Simulation summary

r²SCAN run on Zn3InGaO6 (space group #160) finished: u_rms,∥c(Zn, 298 K) = 0.078 Å, Zn RMS displacement ⊥ c at 298 K = 0.083 Å, u_rms,∥c(In, 298 K) = 0.080 Å, In RMS displacement ⊥ c at 298 K = 0.061 Å, u_rms,∥c(Ga, 298 K) = 0.070 Å, Ga RMS displacement ⊥ c at 298 K = 0.064 Å
r²SCAN run on Pb2Sb2O7 (space group Ima2) finished: rms vibrational amplitude of O in the a direction at 298 K = 0.096 Å, RMS atomic displacement (O, b axis, 298 K) = 0.092 Å, u_rms,∥c(O, 298 K) = 0.086 Å